Computed values

Task: estimate the PBE+D3 result for the (100) facet of tetragonal Ag2InGaSe4 (silver indium gallium selenide) (No. 82) (15.0 Å thin film).
Answer: valence band maximum below the vacuum level 5.52 eV

Q: What does revTPSS give for Pb4S2SeTe (C2/m)?
A: The average volume per atom is 28.7 Å³ per atom.

Q: What does vdW-DF-cx give for monoclinic HfZrTi2Si8 (hafnium zirconium titanium silicide) (No. 8)?
A: The D(E) averaged from about 0.4 eV below to about 0.4 eV above E_F is 0.285 states/eV per atom.

Task: estimate the PBE0@PBE result for the (111) facet of vacancy-ordered double perovskite Cs2PbCl6 (No. 225) (18.8 Å thin film).
Answer: valence band maximum below the vacuum level 8.39 eV

Q: What does DFT-PBE give for the (111) facet of cubic Fe (No. 225) (3.9 Å thin film) (remark: doubtful)?
A: The surface energy is 2.53 J/m2.
In experiments on Fe (bcc, Im-3m), the mean surface energy is 2.1 J/m².

Q: What does PBE+D3(BJ) give for an isolated sheet of monoclinic HfSn2S6 (hafnium tin sulfide) (No. 12) (1L)?
A: The E_f is -0.82 eV per atom.

Q: What does PET-OMAD-S (machine-learned potential) give for a neutral selenium vacancy (site 2 of 3) in trigonal TaWSSe3 (No. 156) (24-atom supercell, referenced to the pure elements) (remark: doubtful: it includes the strain energy of another functional's geometry)?
A: The defect formation enthalpy ΔH_f is 2.72 eV.

Task: estimate the DFT-r2SCAN result for the (11-20) surface of Mg3P2 (P-3m1) (10.3 Å film).
Answer: electron affinity (EA) 3.22 eV

Q: What does EAM (force field) give for the (11-20) facet of trigonal intermetallic CoCu2 (No. 164) (6.2 Å thin film)?
A: The surface energy is 1.90 J/m2.

Task: estimate the MACE-MPA-0 (machine-learned potential) result for the (010) facet of orthorhombic intermetallic Pd4Au3Ag2In3 (No. 44) (6.3 Å thin film).
Answer: surface energy 0.95 J/m2

Q: What does DFT-PBE give for Si3Ge5 (P-43m)?
A: The E_f is 0.02 eV per atom.

Task: estimate the DFT-PBE result for the (10-11) facet of rhombohedral In2O3 (4.6 Å thin film).
Answer: surface energy 1.03 J/m2